| Compound | Space group | Method | Result |
|---|---|---|---|
| monoclinic Co3IrTe8 | C2/m | r²SCAN+rVV10 | mean interband ε2 from 800 to 2500 nm 24 |
| B1 scandium monoantimonide | - | r²SCAN+rVV10 | nearest neighbours (Sc–Sb) 2.93 Å |
| hexagonal BaCa2Y6O12 | P-6 | r2SCAN | mean Bader basin volume (Ba) 23.0 Å³; mean Bader basin volume (Ca) 12.3 Å³; mean Bader basin volume (Y) 12.4 Å³; mean Bader basin volume (O) 15.3 Å³ |
| KGeO(PO4) | Pna21 | r²SCAN + spin-orbit coupling | valence spin splitting 0.00 meV; conduction spin splitting 0.00 meV |
| monoclinic C9H6N2O3 | P21/c | r²SCAN+rVV10 | electron mass (at 17° from the normal to the bc plane) 12 m_e; electron mass (along b) 23 m_e |
| Tl2CaNpS4 | P2/m | r²SCAN+rVV10 | mean Bader charge (Tl) 0.60 e; mean Bader charge (Ca) 1.51 e; mean Bader charge (Np) 2.02 e; mean Bader charge (S) -1.18 e |
| rhombohedral Ag4Ga3 | R-3 | r2SCAN | reflectance (450 nm) 75 %; reflectance (550 nm) 75 %; reflectance (633 nm) 77 %; reflectance (650 nm) 77 % |
| trigonal RbCr(PO4)2 | P-3 | r²SCAN+U | site moments (Cr) 1.57 μB |
| tetragonal Zr8Pd3Au | P4/mmm | r2SCAN | mean Bader basin volume (Zr) 17.8 Å³; mean Bader basin volume (Pd) 23.5 Å³; mean Bader basin volume (Au) 25.7 Å³ |
| monoclinic Rb2CuCoCl6 | C2/m | r²SCAN+U | mean Bader basin volume (Rb) 26.7 Å³; mean Bader basin volume (Cu) 11.1 Å³; mean Bader basin volume (Co) 10.7 Å³; mean Bader basin volume (Cl) 28.0 Å³ |
| elpasolite-type (NH4)2NaGaF6 | - | r2SCAN | electrons per atom (filled shells, Ga 4s) 0.4; band centre from the valence band top (filled shells, Ga 4s) -4.38 eV; electrons per atom (filled shells, Ga 4p) 0.5; band centre from the valence band top (filled shells, Ga 4p) -2.43 eV; electrons per atom (filled shells, N 2p) 4.2; band centre from the valence band top (filled shells, N 2p) -5.54 eV |
| LiRhP | P4/nmm | r2SCAN | formation energy -0.80 eV per atom |
| Ca6RhSb2 | P-62m | r²SCAN+rVV10 | bulk modulus 42 GPa |
| monoclinic Ni3RhGe4 | Pm | r2SCAN | states at the Fermi level per eV per atom of its element (Ni 3d) 0.31; states at the Fermi level per eV per atom of its element (Rh 4d) 0.32; states at the Fermi level per eV per atom of its element (Ge 4s) 0.046; states at the Fermi level per eV per atom of its element (Ge 4p) 0.17 |
| Na5Ti2F13 | C2/m | HSE06 | calculated least direct gap 6.28 eV; calculated band gap with spin-orbit coupling 6.23 eV |
| Pt9AgZn2 | P4/mmm | r2SCAN | colour CIELAB (L*) 86; colour CIELAB (a*) 1; colour CIELAB (b*) 5; colour CIELAB (C*) 5 |